First-principles data

| Formula | Space group | Method | Remark | Excess enthalpy over a mechanical mixture of Imm2 HfZrTiN₃ and Imm2 HfZrCrN₃ [meV/atom] |
|---|---|---|---|---|
| Cr1 Hf2 N6 Ti1 Zr2 | No. 5 | r2SCAN+rVV10 | not the ground state; doubtful: it includes the strain energy of another functional's geometry | 15.82 |